Computed values

formula  space group  method  intensity reflection coefficient at 450 nm [%]  intensity reflection coefficient at 550 nm [%]  intensity reflection coefficient at 633 nm [%]  intensity reflection coefficient at 650 nm [%]
Pt₃Mg₂Ge₂  R3m  r2SCAN  43  55  61  62
Al₃Ag₈Sr₃  C2/m  r2SCAN  59  63  66  67
Y₆P₃TeSe₂  C2/m  r2SCAN  26  21  14  13
PdPt7Bi2P2  I4/mmm  r2SCAN  57  60  64  65